the gas-phase reaction SiCl(CH3)3 + Si(NH2)(OSiH3)3 → Si(CH3)3(NHSi(OSiH3)3) + HCl (second reactant: a molecular model of an amino group on oxide; surface modeled: silicon oxynitride) was studied in transition-state theory with Eckart tunneling on ωB97M-V//ωB97X-D3(BJ) (remark: not checked against measurements), where its log10 of the reaction probability per collision (100 °C, high-pressure limit) equals -19.2, its log10 of the reaction probability per collision (200 °C, high-pressure limit) equals -16.9, its log10 of the reaction probability per collision (300 °C, high-pressure limit) equals -15.4 and its log10 of the reaction probability per collision (400 °C, high-pressure limit) equals -14.3.
The reaction MoCl5 → MoCl4* + Cl* on clean molybdenum (110) surface (1.12 nm² surface unit cell, gas-phase pressure of 10 Pa) was studied in transition-state theory on r²SCAN+rVV10 (remark: this method missed its lab check on sticking probabilities; a lower, reacted state exists; an upper limit; no saddle was found), where its log10 of the reaction probability per collision (250 °C) equals 0.0.
Within transition-state theory on rev-vdW-DF2//r²SCAN+rVV10, the reaction OH* + aniline → NHPh* + H2O on a-MoO₃ with 4.1 OH/nm² (Mo native oxide model) (1.46 nm² surface unit cell, gas-phase pressure of 10 Pa) (remark: this method missed its lab check on sticking probabilities; an upper limit; one patch of a glass that a learned potential made; with estimated vibrations) is found to have a log10 of the reaction probability per collision (250 °C) of -8.6.
the gas-phase reaction HCl + cyclo[NHSiH2NHSiH2] → NH2SiH2NHSiH2Cl (second reactant: a molecular model of a silazane ring of two Si; surface modeled: silicon nitride) was studied in transition-state theory with Eckart tunneling on ωB97M-V//ωB97X-D3(BJ) (remark: not checked against measurements; a structure keeps a stray imaginary mode), where its log10 of the reaction probability per collision (100 °C, high-pressure limit) equals -7.1, its log10 of the reaction probability per collision (200 °C, high-pressure limit) equals -6.5, its log10 of the reaction probability per collision (300 °C, high-pressure limit) equals -6.1 and its log10 of the reaction probability per collision (400 °C, high-pressure limit) equals -5.9.